B2GP-PLYP-D3(BJ)//ωB97X-D3(BJ) run on the gas-phase dissociative ionization e⁻ + HfCl3(NEt2) → HfCl2(NEt2) + Cl⁺ + 2 e⁻ (remark: not checked against measurements) finished: 0 K thermochemical threshold energy = 18.26 eV
r2SCAN+rVV10 run on Mo on free-standing pristine 1L h-BN under +4% biaxial strain (tensile) (remark: this method missed its lab check) finished: binding energy at the global-minimum site with respect to the free atom, positive if bound = 0.27 eV, saddle-point energy for passing through, measured from the free-atom limit = 4.40 eV, energy change on moving one Mo atom from the bulk to its most stable site = 5.72 eV, relative energy of the pass-through transition state (zero: Mo atom in its bulk) = 10.39 eV
RPBE + a wind-force scattering model run on Ru2Si [Pnma], jump of one host Ru atom into a neighboring Ru vacancy, 2.76 Å jump with fractional vector -0.18, -0.5, -0.22, from the 4c Ru site whose nearest neighbor is Si at 2.45 Å to the 4c Ru site whose nearest neighbor is Si at 2.44 Å (remark: the same calculation in r2SCAN missed its lab check; its sign is often wrong in transition metals) finished: K (= Z*w·ρ, j ∥ jump direction, negative along the electron flow) = 41 uOhm cm
ωB97M-V/SMD//B3LYP-D4 with 12 explicit outer waters run on NH2OH binding to [Sc(H2O)7]³⁺ in water (giving [Sc(NH2OH)(H2O)6]³⁺ + H2O), ligand, in any protonation state: hydroxylamine (remark: this method missed its lab check; the method's mean absolute error on like measurements is 1.8 log units; a structure keeps a stray imaginary mode) finished: binding constant expressed as log10 K at 25 °C = 5.6, standard Gibbs free energy of reaction at 25 °C = -32.0 kJ mol⁻¹
optB88-vdW//rev-vdW-DF2 run on O-precovered Rh(211) (15.0 O per nm²) with adsorbed CO2, simulation cell of 1.07 nm² in the surface plane (remark: the same calculation in rev-vdW-DF2 missed its lab check on clean surfaces; the surface itself rearranges; the search may have missed a lower arrangement of the layer; it binds differently on the clean surface) finished: change in adsorption energy relative to the clean surface (positive = weaker binding) = 0.29 eV
HSE06 on r2SCAN+rVV10 geometries run on free-standing (001) slab of monoclinic (P21/c) Hf0.5Zr0.5O2 with 6 cation layers, alternating Hf/Zr planes, 1 extra O in peroxide form per face per 27 Å² cell (remark: not checked against measurements; the k-mesh can miss a band edge) finished: higher of the two faces' vacuum levels minus the valence band edge energy = 8.00 eV, IP (surface with the lower vacuum level) = 7.66 eV, electron affinity χ on the side with the higher vacuum level = 3.04 eV, electron affinity (EA) on the lower-vacuum-level side = 2.70 eV, computed band gap Eg (counting any surface states) = 4.96 eV
RPBE run on Σ31 (7-32)[11-2] symmetric tilt grain boundary in bcc Ta (remark: the same calculation in r2SCAN missed its lab check) finished: grain-boundary energy, γGB = 1.193 J m⁻²
LAK on r2SCAN geometries run on amorphous InGaZnO4 of low density (4.75 g/cm³), O atom (bonded to 2 In and 1 Ga; 3.69 Å from the defect) at an O vacancy holding one H (charge +1; as H on metal; the missing O was bonded to 3 In; nearest metals In at 1.9 Å, In at 2.1 Å, In at 2.1 Å, Zn at 3.2 Å and Zn at 3.4 Å) (remark: such values missed their lab check; a learned potential made the glass) finished: electric quadrupole coupling constant C_Q of the O-17 nucleus = -3.86 MHz
r2SCAN+rVV10//rev-vdW-DF2 run on HCN/Al3Ta(110) (Al-terminated) (remark: the same calculation in rev-vdW-DF2 missed its lab check on binding energies) finished: harmonic-oscillator adsorption free energy at 10 Pa, 200 °C = -0.13 eV, harmonic-oscillator adsorption free energy at 10 Pa, 300 °C = 0.13 eV, harmonic-oscillator adsorption free energy at 10 Pa, 400 °C = 0.39 eV
r2SCAN-D4/SMD//B3LYP-D4 run on the aqueous cleavage of the Ti-N bond of Ti(OH)3-NH2 (a cluster model of the oxidised surface of a nitride of Ti) by HF2⁻, 3 further explicit waters, etchant at 1 mol/L, a path on which the metal first binds the new group (remark: this method missed its lab check; the change with temperature is unreliable; the metal has fewer neighbors than in many solids, so may react far more easily than its film; the metal may hold too few waters; ωB97M-V's barriers on metals are below measured ones) finished: per-bond log10 TST rate (rate in s⁻¹) for 1 M etchant at T = 80 °C = 9.6
r2SCAN+rVV10 run on Si0.5Ge0.5(100)-(2×1), with one H on each dimer atom, etch step (*GeH)(*Si)2SiH + HF(g) → (*GeH)(*Si)SiHF + *SiH (HF breaking the Si-Si back bond), at the Si that starts bonded to H at 1.49, Si at 2.35, Si at 2.36 and Ge at 2.46 Å, whose 2.36 Å bond breaks, 1.22 nm² cell (remark: one random arrangement of the alloy) finished: r(Si–F) (newly formed bond, product) = 1.61 Å, r(Si–H) (newly formed bond, product) = 1.49 Å
DD-PBE0 on r2SCAN geometries run on extra Tl atom in OSG (SiCOH) in which one quarter of the bridges are CH2, in charge state +1, mean value across supercells (remark: not checked against measurements; the glass is a bond-switching model) finished: migration energy barrier to a distance of 10 Å, referenced to the lowest site = 1.01 eV
DFT-r2SCAN run on non-crystalline In–Ga–Zn oxide with [In]:[Ga]:[Zn] = 1:3:2, Zn atom (bonded to 3 O; to 4 O without the defect; 3.90 Å from the defect) at an O vacancy holding one H (charge +1; as H on metal; the missing O was bonded to 1 In, 1 Ga and 2 Zn; nearest metals Ga at 1.8 Å, Zn at 1.9 Å, In at 2.4 Å, Zn at 2.6 Å and Ga at 3.6 Å) (remark: not checked against measurements; a learned potential made the glass; without the cell's charged background, about 0.2 eV higher per unit of positive charge; with the core hole its sign may differ) finished: initial-state ΔBE(Zn 1s) vs. the Zn mean in the defect-free film = 0.84 eV, initial-state Zn 1s core-level binding energy shift relative to the same atom in the defect-free structure = 0.96 eV
transition-state theory on r2SCAN+rVV10 run on amorphous Ta2O5 with 4.7 OH per nm², reaction C2H3O2* + H2O → AcOH + OH* at a full inhibitor layer of acetic acid (bound by AcOH + OH* → C2H3O2* + H2O; 3.9 per nm²), 1.27 nm² cell, gas at 10 Pa (remark: this method missed its lab check on layers' densities and losses; one patch of a glass that a learned potential made; the reference surface relaxed to a lower form; the slab has a lower form) finished: Arrhenius activation energy for product desorption into the gas phase at 250 °C = 1.42 eV, log10 A (s⁻¹) for desorption of the gaseous product at 250 °C = 17.9, log10 k_des (k_des in s⁻¹) for the gaseous product at 250 °C = 4.2, log10 of the reaction probability per surface collision at 250 °C = -5.5
r2SCAN + Boltzmann transport with a constant mean free path run on A15 Nb3Pt, geometry optimized at the r²SCAN level (remark: this method missed its lab check; the lattice has imaginary phonons at 295 K in one or more functionals; the mean Hall coefficient's sign depends on the scattering that is assumed; the bands' parts of the mean Hall coefficient nearly cancel, so unequal scattering could change even its sign) finished: weak-field ordinary Hall coefficient at 295 K = -1.58 ×10⁻¹⁰ m³/C
ωB97M-V//ωB97X-D3(BJ) run on gas-phase dissociative electron attachment e⁻ + SnMe2(CF3) → SnMe(CF3)⁻ + CH3 (remark: not checked against measurements) finished: 0 K thermochemical threshold energy = 0.15 eV
DFT-HSE06 run on GeSi3 [P-4m2], palladium incorporated on the silicon sublattice, ordered alloy, 1c site coordinated by 4 Si (mean distance 2.36 Å), elemental reservoirs (remark: a hybrid suits this metal reservoir poorly; not checked against measurements) finished: formation energy ΔEf with the Fermi level at the center of the bandgap = 1.10 eV, ground-state defect charge for EF − EV = Eg/2 = 0.00 e, energy of formation for net charge +1 with the electron chemical potential at the VBM = 0.89 eV, energy of formation for net charge 0 with the electron chemical potential at the VBM = 1.10 eV, energy of formation for net charge -1 with the electron chemical potential at the VBM = 1.76 eV
LAK on r2SCAN geometries run on F-43m InAs containing 5.6×10²⁰ cm⁻³ of Ge_As defects (3.12% of As sites), without spin-orbit coupling, r2SCAN+rVV10 cell size and shape kept as before doping, periodically spaced neutral dopants (remark: the same calculation in HSE06 missed its lab check) finished: upward shift of the absorption onset energy = 0.289 eV, optical m* for p-type carriers = 0.487 m0, bare plasma energy = 1.25 eV
r2SCAN + Landauer transport run on interstitial oxygen impurity at the asymmetric Σ75 (3 -4 0)/(2 -11 10) grain boundary with 52.2° misorientation in RuAl (CsCl structure), site no. 41 of 127 in order of increasing energy from a machine-learning potential, 0.75 solutes per nm² (remark: this method missed its lab check on pure metals' clean boundaries) finished: added area-specific resistance vs. the undoped boundary = 0.136 fΩ m², specific resistance = 1.48 fΩ m², 1 − T̄ for electrons incident from the (3 -4 0) grain (T̄ = mean transmission probability) = 66.7 %, 1 − T̄ for electrons incident from the (2 -11 10) grain (T̄ = mean transmission probability) = 66.8 %, Landauer conductance divided by cross-sectional area = 0.4522 ×10¹⁵ S/m²
r2SCAN + harmonic transition-state theory run on W [Im-3m], O migration by the interstitial mechanism, under 1 bar each of H2O and H2, as if the solution stayed dilute and no compound formed (remark: this method missed its lab check on diffusivities) finished: common logarithm of the permeability coefficient in atoms per metre per second at 100 °C = -24.9, common logarithm of the permeability coefficient in atoms per metre per second at 400 °C = -4.8, common logarithm of the permeability coefficient in atoms per metre per second at 800 °C = 4.7
r2SCAN+SOC + Boltzmann transport with a constant mean free path run on BaMg2Sn2 [P4/nmm], geometry optimized at the r²SCAN level (remark: the same calculation in r2SCAN missed its lab check; a component's sign depends on the scattering that is assumed; may not be converged; so anisotropic that a polycrystal's value can lie far from the mean) finished: weak-field ordinary Hall coefficient at 295 K with the magnetic field along the a axis = -0.376 ×10⁻¹⁰ m³/C, initial slope dρ_H/dB of the ordinary Hall resistivity at 295 K for B ∥ c (negative if electron-like) = 5.57 ×10⁻¹⁰ m³/C, ordinary ⟨RH⟩ (295 K, B → 0, orientation average) = 1.61 ×10⁻¹⁰ m³/C
optB88-vdW//rev-vdW-DF2 run on splitting of chemisorbed CH3CH(CH3)NCHCNC(CH3)CH3 into adsorbed CH3CH(CH3)NCHCNC(CH2)CH3 and a hydrogen adatom on Si-terminated NiSi2(111) (remark: the same calculation in rev-vdW-DF2 missed its lab check) finished: forward activation barrier from the adsorbed reactant = 0.80 eV
transition-state theory on rev-vdW-DF2//r2SCAN+rVV10 (no better than guessing on published processes) run on a-Si3N4 (4.3 NH2/nm², 4.3 NH/nm²) vs. a-SiO2 (4.1 OH/nm²), initial uptake of tetrakis(dimethylamido)molybdenum with no inhibitor, p_precursor = 10 Pa (remark: this method missed its lab check on sticking probabilities; first steps on ideal surfaces, not a film's selectivity; one patch of a glass that a learned potential made; the reference surface relaxed to a lower form; the slab has a lower form; this approach missed its lab check on selectivity; uptake on SiO2 may be too high) finished: difference in log10 uptake rate between Si3N4 and SiO2 (150 °C, first minus second) = -7.3, difference in log10 uptake rate between Si3N4 and SiO2 (250 °C, first minus second) = -7.2, difference in log10 uptake rate between Si3N4 and SiO2 (350 °C, first minus second) = -7.1
HSE06 on r2SCAN geometries run on Si3Ge (P-4m2) with Ga on 2.08% of the Si sites (7.5×10²⁰ cm⁻³), ordered alloy, periodic array of neutral dopants, site beside 2 Si and 2 Ge, at the undoped r2SCAN lattice, site symmetry mm2, no spin-orbit coupling (remark: not checked against measurements; another form is close in energy, and other methods may prefer it) finished: cell volume times rms matrix element of the dopant potential between valence states separated by 0.57 Å⁻¹ and lying 0.32 eV from the band edge = 87 eV Å³